HSE06 run on Ir₅Ti₆W [Cmmm] finished: formation energy from the elements = -0.90 eV/atom
PET-OMat-S (machine-learned potential) run on Ni4In3Sn3 [P2/c], 2 + 2 superlattice finished: G_Hill = 29.21 GPa, Hill-averaged Young's modulus = 78.95 GPa, Poisson's ratio (Hill) = 0.352, longitudinal wave velocity of the polycrystalline aggregate = 3.905 km/s, transverse elastic wave velocity in the polycrystal = 1.868 km/s, elastic Debye temperature θD = 236.2 K
MS-B86bl run on Hf₂Mg [R3̄m] (remark: doubtful: it includes the strain energy of another functional's geometry) finished: formation energy from the elements = 0.05 eV/atom
MACE-MPA-0 (machine-learned potential) run on FeCo4 [I4/m] finished: formation energy from the elements = 0.02 eV/atom